Simulation summary

## PdCa3Ba, slab model of the (10-10) surface, thickness t ≈ 14 Å (ordered-cell indices), La substitution at the outermost Ba sites
HISS results
calculated band-gap energy: 0.00 eV

## NiYSiN, slab model of the (100) surface, film thickness ~7 Å, plane indexed on the ordered lattice
DFT-r2SCAN results
DOS near EF (about ±0.2 eV): 0.532 states/eV per atom

## monoclinic Ge4C(110) (C2/m), t_film = 14.4 Å
DFT-PBEsol results
mean nearest-neighbor separation: 2.070 angstrom
film thickness (nucleus to nucleus): 12.90 angstrom
shortest interatomic contact: 1.870 angstrom

## TiRhPtZn (I-4m2), (100) surface, 6.0 Å film
DFT-r2SCAN results
E_vac − EF: 4.55 eV

## Ta3TiC4 (I4/mmm)
PET-OMAD-S (machine-learned potential) results
volume: 10.7 Å³/atom

## orthorhombic Al2GaP3(110) (C2221), t_film = 5.2 Å
DFT-PBEsol results
VBM depth below vacuum: 5.81 eV

## rhombohedral ZrY2CaO6 (R3), La at the Y position (La_Y) (site 2 of 2), substituted fraction x = 1/8
DFT-r2SCAN results
cell length a: 5.729 angstrom
cell length c: 15.00 angstrom
avg. dopant–NN distance (6 neighbors): 2.427 angstrom
change in cell volume per atom: 1.078 %

## rhombohedral WV3Ta2 (R-3m)
mBEEF results
DOS near EF (about ±0.4 eV): 0.749 states/eV per atom

## InAl3P2Sb2 (P3m1), (11-20) surface, 8.3 Å film
SCAN+rVV10 results
VBM depth below vacuum: 5.32 eV

## rhombohedral Al5As2Sb3 (R3m), neutral antisite As on the Sb sublattice (As_Sb) (site 2 of 3), supercell size: 40 atoms, reference: pure elements
DFT (LDA) results
remark: doubtful: it includes the strain energy of another functional's geometry
formation energy: -0.43 eV

## tetragonal IrBa3O7 (P4/mbm)
DFT-PBEsol results
remark: without LO-TO splitting
highest optical phonon frequency at Γ: 732 cm⁻¹

## hexagonal NiRhP(10-10) (P-62m), t_film = 10.2 Å
DFT-r2SCAN results
DOS near EF (about ±0.2 eV): 0.608 states/eV per atom